With r2SCAN, we obtain for Nb2W5 in R-3m a lowest optical phonon frequency at Γ (imaginary shown as negative) of 141.9 cm⁻¹.
With r2SCAN+D3(BJ), we obtain for anticotunnite Li2S (-1.5% biaxial strain in the (100) plane) a lowest optical phonon frequency at Γ (imaginary shown as negative) of 104.8 cm⁻¹, a mean clamped-ion dielectric constant of 4.160 and a static refractive index n(0) averaged over directions of 2.039.
With PET-OMat-S (machine-learned potential), we obtain for Zn4GaSn in Pmmm a lowest optical phonon frequency at Γ (imaginary shown as negative) of 28.53 cm⁻¹.
Calculations on Ge5Sn3 in R3m with r2SCAN yield a lowest optical phonon frequency at Γ (imaginary shown as negative) of 40.13 cm⁻¹.
Calculations on Sc2GaAlN4 in P4/mmm with PET-MAD-S 1.6 (machine-learned potential) yield a lowest optical phonon frequency at Γ (imaginary shown as negative) of 108.1 cm⁻¹.
Calculations on Zn2AsBr in I-42d with PBEsol yield a lowest optical phonon frequency at Γ (imaginary shown as negative) of 41.68 cm⁻¹.
With SevenNet-l3i5 (machine-learned potential), we obtain for NaMgBN2 in I-4m2 a lowest optical phonon frequency at Γ (imaginary shown as negative) of 145.4 cm⁻¹.
With r2SCAN, we obtain for LuWN3 in R3c a lowest optical phonon frequency at Γ (imaginary shown as negative) of 112.3 cm⁻¹, a mean clamped-ion dielectric constant of 10.68 and a static refractive index n(0) averaged over directions of 3.268.
Calculations on TiTa2Mo in P4/mmm with PET-MAD-S 1.6 (machine-learned potential) yield a lowest optical phonon frequency at Γ (imaginary shown as negative) of 102.6 cm⁻¹.
Calculations on NaLaSe2 in P-3m1 with PET-OMAD-S (machine-learned potential) yield a lowest optical phonon frequency at Γ (imaginary shown as negative) of 75.47 cm⁻¹, an average κ_L at 300 K of 1.222 W m⁻¹ K⁻¹, a κ_L (⊥ c, 300 K) of 1.337 W m⁻¹ K⁻¹, a c-axis lattice thermal conductivity at 300 K of 0.994 W m⁻¹ K⁻¹ and a κ_l,avg (300 K, no isotope scattering) of 1.226 W m⁻¹ K⁻¹.
With PBEsol, we obtain for Ga2AlBP4 in Amm2 (-4.5% uniaxial strain along [010], other dimensions held) a lowest optical phonon frequency at Γ (imaginary shown as negative) of 69.76 cm⁻¹.
With r2SCAN, we obtain for Ba3PtAu2As3 in R32 a lowest optical phonon frequency at Γ (imaginary shown as negative) of 61.22 cm⁻¹.
With PET-MAD-S 1.6 (machine-learned potential), we obtain for CaLa2PtN in P4/mmm a lowest optical phonon frequency at Γ (imaginary shown as negative) of -54.79 cm⁻¹.
Calculations on Zr3S2Se4 in R3 (-2% uniaxial strain along [0001]) with GFN1-xTB (tight binding) (remark: doubtful: it relaxed to a cell whose proportions differ from the given one's by over 8%) yield a lowest optical phonon frequency at Γ (imaginary shown as negative) of 46.42 cm⁻¹.
With PBEsol, we obtain for Ag2CuSiTe4 in I-42m (+3% uniaxial strain along [001], other dimensions held) a lowest optical phonon frequency at Γ (imaginary shown as negative) of 49.09 cm⁻¹.
Calculations on Ra2SrHf2O7 in I4/mmm with r2SCAN (remark: doubtful: two programs disagree under PBEsol) yield a lowest optical phonon frequency at Γ (imaginary shown as negative) of 32.04 cm⁻¹.
With BEEF-vdW, we obtain for PbSn4Se5 in R-3m a lowest optical phonon frequency at Γ (imaginary shown as negative) of -49.69 cm⁻¹.
Calculations on Ba2BiSb2 in Immm with HSE06 yield a lowest optical phonon frequency at Γ (imaginary shown as negative) of 53.18 cm⁻¹.
With PBEsol, we obtain for HfZr4 in Immm (+2% biaxial strain in the (010) plane) a lowest optical phonon frequency at Γ (imaginary shown as negative) of 77.07 cm⁻¹.
With PBEsol, we obtain for monoclinic Cu2SiS3 a lowest optical phonon frequency at Γ (imaginary shown as negative) of 68.95 cm⁻¹.
With r2SCAN, we obtain for Hf2ZrPd3Zn6 in Imm2 a lowest optical phonon frequency at Γ (imaginary shown as negative) of 24.68 cm⁻¹.
With r2SCAN+D3(BJ), we obtain for Sb4Se3 in Pnma (at 1.5 GPa) a lowest optical phonon frequency at Γ (imaginary shown as negative) of 18.94 cm⁻¹.
With HSE06+D3, we obtain for TlCl2Br in Cm (at 1.5 GPa) a lowest optical phonon frequency at Γ (imaginary shown as negative) of 34.80 cm⁻¹.
With PBEsol, we obtain for Ti3TaSi2 in Cmmm a lowest optical phonon frequency at Γ (imaginary shown as negative) of 160.9 cm⁻¹, an electron-phonon coupling parameter of 0.472 and an electron MFP at 300 K of 2.940 nm.